Calculated properties

formula  symmetry  case  measured  functional  remark  result
substitutional Ta on one Si site 0.4 Å below the Si-terminated TaSi2(10-12) surface  -  -  -  RPBE on rescaled rev-vdW-DF2 geometries  the same calculation in rev-vdW-DF2 missed its lab check on pure metals  substitutional energy of Ta at the Si site (μ_Ta and μ_Si from the pure solids) 1.86 eV; E_seg (vs. equivalent site 4.2 Å deep, negative when this site is preferred) 0.09 eV
complexation reaction [SiO2(OH)2]²⁻ + C2H2O4 = [Si(C2O4)(OH)4]²⁻ in water  -  ligand, in any protonation state: oxalate  -  LC-ωPBE-D3(BJ)/SMD//B3LYP-D4 with no outer waters  not checked against measurements, and ωB97M-V/SMD's mean absolute error on binding constants is 8.1 log units  common logarithm of the reaction equilibrium constant at 25 °C 22.4
Si0.5Ge0.5(100)-(2×1) with the single dangling bond of every dimer atom passivated by H  -  band of the Hf-Si stretch of Si bonded to three Ge and Hf (mixed with the motion of the slab's own bonds; Hf-Cl stretch of Cl bonded to Hf; one mode per cell) at the reacting site after the step Si-H* + HfCl4 → Si-HfCl3* + HCl, 1.2 nm² surface cell  -  r²SCAN+rVV10  one random arrangement of the alloy; the product may have lower forms  average length of the stretching bonds 2.638 Å; bond-projected interatomic force constant in Cartesian coordinates 7.6 eV/Å²
Sr–Ru pair (neutral atoms, isolated)  -  lowest of the calculated electronic states  -  scalar-relativistic r²SCAN  -  energy gap between the two lowest electronic configurations found at 0.35 Å 0.89 eV; energy gap between the two lowest electronic configurations found at 0.45 Å 0.89 eV; energy gap between the two lowest electronic configurations found at 0.6 Å 0.68 eV; energy gap between the two lowest electronic configurations found at 1.8 Å 0.27 eV; energy gap between the two lowest electronic configurations found at 2 Å 0.63 eV; energy gap between the two lowest electronic configurations found at 2.2 Å 0.40 eV
wurtzite cadmium sulphide  P63mc  Ga_Cd defect  CdS (P63mc): defect level below the conduction band 0.03 eV (single crystal, for Ga, donor)  r²SCAN+rVV10 with HSE06 band edges + a hydrogenic model with r²SCAN's band mass  this method missed its lab check  (+1/0) level relative to the valence band maximum 2.20 eV; donor ionization energy (+1/0) 0.03 eV
AlH2Cp adsorbed on Al/Ni-terminated NiAl(110)  -  -  -  r²SCAN+rVV10//rev-vdW-DF2  the same calculation in rev-vdW-DF2 missed its lab check; some starts fell apart, so it may be short-lived  formation energy (against AlH2Cp(g)) -2.53 eV; E_f [reference phases: Al(s), CH4(g), H2(g)] 4.88 eV
LaRu3Si2  P6/mmm  r²SCAN geometry  -  DFT-HSE06  -  ⟨vF⟩ 5.24 ×10⁵ m/s
gas-phase reaction [La(NMe2)3]2 → 2 La(NMe2)3  -  -  -  PBE0-D3(BJ)  not checked against measurements  enthalpy change of dissociation at 298 K 197.2 kJ mol⁻¹; entropy of reaction at 298 K and 1 bar 195 J/(mol K)
Ta2C (tantalum hemicarbide)  P-3m1  Ag_Ta defect, rich limits from the elemental reference phases or the onset of spontaneous vacancy formation, neglecting secondary compound phases  -  PBEsol on r²SCAN geometries  not checked against measurements  E_sol(Ag), Ta-rich, μ_Ag = E_bulk(Ag) 3.88 eV; E_sol(Ag), C-rich, μ_Ag = E_bulk(Ag) 2.88 eV
MgF2(110) surface  -  reaction Mg* + F* + SiI4(g) → MgI* + SiFI3(g) at a top Mg atom (originally bonded to 5 F), 1.58 nm² supercell  -  HSE06-D3(BJ)//r²SCAN+rVV10  not checked against measurements  reaction energy of the ligand's uptake -0.07 eV
gas-phase reaction SiF3(iPr-amd) → SiF3 + iPr-amd  -  iPr-amd: N,N'-diisopropylacetamidinato  -  PBE0-D3(BJ)  not checked against measurements  bond dissociation energy at 298 K (as an enthalpy) 449.3 kJ mol⁻¹; entropy of reaction at 298 K and 1 bar 203 J/(mol K)
Ru_Mo in free-standing monolayer 2H-MoS2  -  -  -  rev-vdW-DF2  not checked against measurements  E^f[D^0] with hcp Ru and bcc Mo as reservoirs 2.93 eV
bilayer of MoSSe (S-Mo-Se from the bottom) on MoSe2 in AbA AbA stacking  -  stacking sequence read from the bottom up, capital letters denote anions, lattice-matched by strain  -  rev-vdW-DF2  not checked against measurements; sensitive to the choice of valence shells  energy relative to AbA BcB stacking 81.56 meV per unit cell; interlayer distance between facing atomic planes 3.695 Å
bare Mo(110) versus β-Si3N4(0001) with 6.0 OH and 6.0 NH per nm²  -  initial uptake of bis(tert-butylimido)bis(dimethylamido)molybdenum with no inhibitor, precursor at 10 Pa  -  transition-state theory on rev-vdW-DF2//r²SCAN+rVV10 (no better than guessing on published processes)  this method missed its lab check on sticking probabilities; first steps on ideal surfaces, not a film's selectivity; the slab has a lower form; this approach missed its lab check on selectivity; uptake on Mo(110) may be too high  log10 of the uptake rate on Mo(110) over that on hydroxylated Si3N4 at 150 °C 0.0; log10 of the uptake rate on Mo(110) over that on hydroxylated Si3N4 at 250 °C 0.9; log10 of the uptake rate on Mo(110) over that on hydroxylated Si3N4 at 350 °C 2.1
chlorine substituted for ruthenium at the coincidence-site-lattice (CSL) interface of RuAl(110) and Ti(0001)  -  solute coverage 1 atom per 1.26 nm², 10:18 coincidence cell, 5.3° rotation, Ti strained -2.2% and -4.2%  -  DFT-PBEsol  not checked against measurements; an idealized interface, with no sites tried inside the Ti; a lower structure may exist; a lower, rearranged form isn't counted  E_seg at the most stable segregation site, relative to a substitutional site in bulk RuAl (negative if bound) -1.41 eV
a-SiO2 slab with 4.1 surface OH per nm²  -  reaction C4H7O2* + H* → C3H8 + CO2* at a full inhibitor layer of butanoic acid (bound by nPrCOOH + OH* → C4H7O2* + H2O; 3.4 per nm²), surface cell area 1.45 nm²  -  transition-state theory on r²SCAN+rVV10  this method missed its lab check on layers' densities and losses; a higher saddle may lie on the way; one patch of a glass that a learned potential made; the slab has a lower form; with estimated vibrations  Arrhenius activation energy for the forward reaction (250 °C) 3.53 eV; log₁₀(Af/s⁻¹) at 250 °C 13.5; log10 of the forward rate constant in s⁻¹ at 250 °C -20.5; base-10 logarithm of the reverse rate coefficient in s⁻¹ at 250 °C 6.2
reaction CHClI2(g) + e⁻ → CHI2⁻(g) + Cl(g)  -  -  -  B2GP-PLYP-D3(BJ)//ωB97X-D3(BJ)  not checked against measurements  reaction threshold energy from thermochemistry at 0 K 1.23 eV
Bi_Ga point defect in suspended monolayer GaSe  -  -  -  DFT-HSE06  a charge is only barely stable  lowest-energy charge state for a mid-gap Fermi level 0.00 e; highest accessible stable charge state q 2 e; most negative stable charge state -1 e
CuAu-I Ga0.5Al0.5As  -  N_As defect, chemically ordered alloy  -  r²SCAN with HSE06 band edges  -  only stable charge state 0.00 e
the reaction CH2C(O)CHC(CH)O* + O* → CH2C(O)CHC(C)O* + OH* on Ru(10-11)  -  -  -  rev-vdW-DF2  not checked against measurements  energy of reaction with all species adsorbed separately 0.18 eV
Kr–Xe pair (neutral atoms, isolated)  -  ΔE = E_pair − ΣE_atom, lowest electronic state identified  -  scalar-relativistic LDA  the same calculation in r2SCAN missed its lab check on noble gases' repulsion below 80 eV  V(r = 3.5 Å) -0.007 eV; V(r = 3.75 Å) -0.035 eV
a-Al2O3 with 7.2 F/nm²  -  reaction F* + HfCl4 → Cl* + HfFCl3, 1.11 nm² supercell, gas pressure 10 Pa  -  transition-state theory on r²SCAN+rVV10  this method missed its lab check on sticking probabilities; a higher saddle may lie on the way; a lower path may exist; one patch of a glass that a learned potential made; other bonds change too; the saddle may be that of another motion; the slab has a lower form; with estimated vibrations  base-10 logarithm of the reverse rate coefficient in s⁻¹ at 250 °C 4.1; log10 of the reactive uptake coefficient at 250 °C -0.3
electrochemical reduction of [SbF3(OH)3]⁻(aq) to [SbF3(OH)]⁻(aq) + 2 H2O by 2 e⁻ and 2 H⁺  -  -  -  PBE0-D3(BJ)/SMD//B3LYP-D4 with 12 explicit outer waters  the method's mean absolute error on like measurements is 0.19 V  E°_red (vs. SHE) 0.52 V
the gas-phase dissociative electron attachment e⁻ + Ta(O)H2 → Ta(O)H + H⁻  -  -  -  r²SCAN-D4//ωB97X-D3(BJ)  not checked against measurements; a ground state's spin is unsure  reaction threshold energy from thermochemistry at 0 K 2.54 eV
Mg-Ge co-doped wurtzite AlN with 4.17% Mg and 4.17% Ge on the cation sites  -  stress-free, Al44Mg2Ge2N48 SQS supercell, one configuration  -  r²SCAN+rVV10  this method missed its lab check  optical dielectric constant normal to the c-axis 4.24; extraordinary component of the high-frequency dielectric tensor, E ∥ c 4.43
InGaZnO4  P2/m  Pt on Ga's site, with its cations ordered, net spin 1 μB at charge +2 and 0 μB at charge +1  -  DFT-r2SCAN  one charge would lose its carrier to a band; from an extrapolated curve; such values missed their lab check  structural relaxation energy of the q = +2 state from the atomic positions of the q = +1 state 0.61 eV; S (q = +2, from the q = +1 geometry) 21
gaseous ZrCl4(NCMe)  -  name: (acetonitrile)tetrachlorozirconium  -  ωB97M-V//ωB97X-D3(BJ)  -  Zr 4d component of the MO hosting the attached electron after dissociation of the anion 70 %; Cl 3p component of the MO hosting the attached electron after dissociation of the anion 15 %; Zr 5s component of the MO hosting the attached electron after dissociation of the anion 7 %; excess-electron MO character beyond the occupied free-atom AO shells in the dissociated anion 8 %; √⟨r²⟩ for the orbital holding the added electron in the fragmented anion 1.6 Å
reaction MeCpH* → (MeCp)* + H* on Rh(111)  -  MeCpH: 1-methylcyclopentadiene  -  harmonic transition-state theory on optB88-vdW//rev-vdW-DF2  the same calculation in rev-vdW-DF2 missed its lab check on barriers  log₁₀ of the forward rate constant kf (s⁻¹) at 200 °C 9.6; log₁₀ of the forward rate constant kf (s⁻¹) at 300 °C 10.3; log₁₀ of the forward rate constant kf (s⁻¹) at 400 °C 10.7; log10 of the reverse rate constant in s⁻¹ at 300 °C, per site at unit coverages 4.9; log10 of the reactive sticking coefficient at 300 °C 0.0
one Pd atom on free-standing pristine monolayer 1H-MoTe2  -  at the transition state for passing through  -  r²SCAN+rVV10  -  deformation energy, E_def, of the 2D sheet 1.90 eV
amorphous indium gallium zinc oxide with an atomic ratio of In:Ga:Zn = 4:2:3  -  O atom (bonded to 1 In, 1 Ga and 2 Zn at 1.89 to 2.25 Å), defect-free, melt-quenched sample 6  -  HSE06 on r²SCAN geometries  such values missed their lab check; a learned potential made the glass  ¹⁷O quadrupolar coupling constant C_Q 3.98 MHz
amorphous In-Ga-Zn oxide (In:Ga:Zn = 2:2:1)  -  O atom (bonded to 2 In, 1 Ga and 1 Zn; 3.23 Å from the defect) at interstitial H (charge -1; as a hydroxyl; nearest metals In at 2.5 Å, In at 2.7 Å, Ga at 2.8 Å, In at 2.8 Å and In at 2.9 Å)  -  HSE06 on r²SCAN geometries  such values missed their lab check; a learned potential made the glass; metals trap two of the electrons, and in HSE06 such forms are almost never as stable as charge +1  ¹⁷O quadrupolar coupling constant C_Q 2.58 MHz
fragmentation CH3NH2(a) → CH3(a) + NH2(a) on (10-11)-oriented ε-TaN with nitrogen termination  -  -  -  harmonic transition-state theory on RPBE//rev-vdW-DF2  -  log₁₀ of the forward rate constant kf (s⁻¹) at 200 °C -5.7; log₁₀ of the forward rate constant kf (s⁻¹) at 300 °C -2.5; log₁₀ of the forward rate constant kf (s⁻¹) at 400 °C -0.2; log10 of the reverse rate constant in s⁻¹ at 300 °C, per site at unit coverages -15.1; log10 of the reactive sticking coefficient at 300 °C -8.7